Crystal	Case	Method	Remark	Transition-state energy (relative to the separated reactants) [eV]	Activation barrier (from the adsorbed state) [eV]
amorphous SiO2 with 4.1×10¹⁴ OH/cm²	reaction [C2H3O2]* + Ru(cymene)(chd) → [C2H3O2]Ru(cymene)* + chd (Ru(cymene)(chd) = (1,3-cyclohexadiene)(p-cymene)ruthenium) at a full inhibitor layer of acetic acid (bound by AcOH + OH* → C2H3O2* + H2O; 3.4 per nm²), less one molecule per cell,, 1.45 nm² supercell	optB88-vdW//r2SCAN+rVV10	not checked against measurements; from a constrained structure, not a true saddle; one patch of a glass that a learned potential made; the slab has a lower form; the true top may be higher	1.76	2.97